- heavily N-doped 4H-SiC (P6_3mc) with 6.25% substitution on the Si sublattice (3.0×10²¹ cm⁻³), periodic array of neutral dopants, site beside 4 C (quasi-cubic), at the undoped r2SCAN lattice, site symmetry m, no spin-orbit coupling: LAK on r²SCAN geometries (remark: not checked against measurements; another form is close in energy, and other methods may prefer it) dopant-induced shift of the lowest split conduction-band-edge level in the minority spin channel -0.013 eV, spectral weight carried by the lowest level split from the bottom of the conduction band, for minority spin 27 %, doping-induced energy shift of the second-lowest CBM sublevel, minority spin 0.119 eV, minority-spin spectral weight of the second-lowest CBM sublevel 23 %, shift on doping of the third-lowest level into which the conduction band edge splits (minority spin) 0.244 eV, spectral weight of the third-lowest level into which the conduction band edge splits (minority spin) 28 %
- InAs (space group F-43m) doped with C to 1.1×10²¹ cm⁻³ (6.25% substitution of In), periodic array of neutral dopants, at the undoped r2SCAN+rVV10 lattice, no spin-orbit coupling: TASK on r²SCAN geometries (remark: not checked against measurements; its carriers are neither clearly free nor bound; the conduction band edge is ill-defined) E(lowest split CBM level, doped) − E_CBM(undoped) -0.803 eV, spectral weight (split conduction band edge, lowest level) 66 %, dopant-induced shift of the second-lowest CBM sublevel 1.393 eV, spectral weight (split conduction band edge, 2nd-lowest level) 30 %
- heavily thallium-doped germanium (Fd-3m, 3.12% of sites substituted, 1.4×10²¹ cm⁻³), periodic array of neutral dopants, at the undoped r2SCAN lattice, no spin-orbit coupling, conduction band edge taken at L: HSE06 on r²SCAN geometries (remark: not checked against measurements) E(lowest split CBM level, doped) − E_CBM(undoped) 0.035 eV, spectral weight (split conduction band edge, lowest level) 72 %, dopant-induced shift of the second-lowest CBM sublevel 0.270 eV, spectral weight (split conduction band edge, 2nd-lowest level) 21 %
- InAs (space group F-43m) doped with 6.6×10²⁰ cm⁻³ Ge occupying 3.7% of the In sublattice, periodic array of neutral dopants, at the undoped r2SCAN+rVV10 lattice, no spin-orbit coupling: HSE06 on r²SCAN geometries (remark: not checked against measurements) E(lowest split CBM level, doped) − E_CBM(undoped) -0.312 eV, spectral weight (split conduction band edge, lowest level) 79 %, dopant-induced shift of the second-lowest CBM sublevel 0.614 eV, spectral weight (split conduction band edge, 2nd-lowest level) 19 %
- C2/m β-Ga2O3 with 4.17% Nb-for-Ga substitution (1.6×10²¹ dopants per cm³), periodic array of neutral dopants, site beside 6 O, at the undoped r2SCAN lattice, site symmetry m, no spin-orbit coupling: r2SCAN meta-GGA (remark: not checked against measurements; dopant states pin the Fermi level, so the carrier count is an estimate) shift ΔE of the lowest CBM-derived majority-spin level upon doping 0.047 eV, majority-spin spectral weight of the lowest CBM sublevel 72 %, shift of the second-lowest majority-spin component of the split CBM relative to the undoped CBM 0.217 eV, spectral weight of the second-lowest level into which the conduction band edge splits (majority spin) 24 %
- tantalum-doped 2H-MoSe2 (P63/mmc) at a doping concentration of 2.0×10²¹ cm⁻³ (12.5% of Mo sites), bulk layered crystal, periodic array of neutral dopants, at the undoped r2SCAN+rVV10 lattice, no spin-orbit coupling: TASK on r²SCAN+rVV10 geometries (remark: not checked against measurements) dopant-induced shift of the lowest split conduction-band-edge level in the minority spin channel 0.077 eV, spectral weight carried by the lowest level split from the bottom of the conduction band, for minority spin 75 %, doping-induced energy shift of the second-lowest CBM sublevel, minority spin 0.199 eV, minority-spin spectral weight of the second-lowest CBM sublevel 14 %
- heavily B-doped 4H-SiC (P6_3mc) with 6.25% substitution on the C sublattice (3.0×10²¹ cm⁻³), periodic array of neutral dopants, site beside 4 Si (quasi-cubic), at the undoped r2SCAN lattice, site symmetry 3m, no spin-orbit coupling: r2SCAN meta-GGA (remark: not checked against measurements; another form is close in energy, and other methods may prefer it; its carriers are neither clearly free nor bound) dopant-induced shift of the lowest split conduction-band-edge level in the minority spin channel 0.023 eV, spectral weight carried by the lowest level split from the bottom of the conduction band, for minority spin 52 %, doping-induced energy shift of the second-lowest CBM sublevel, minority spin 0.341 eV, minority-spin spectral weight of the second-lowest CBM sublevel 42 %
- Ge (Fd-3m) with Ga on 3.12% of the Ge sites (1.4×10²¹ cm⁻³), periodic array of neutral dopants, at the undoped r2SCAN lattice, no spin-orbit coupling, conduction band edge taken at L: r2SCAN meta-GGA (remark: not checked against measurements) E(lowest split CBM level, doped) − E_CBM(undoped) 0.068 eV, spectral weight (split conduction band edge, lowest level) 74 %, dopant-induced shift of the second-lowest CBM sublevel 0.292 eV, spectral weight (split conduction band edge, 2nd-lowest level) 23 %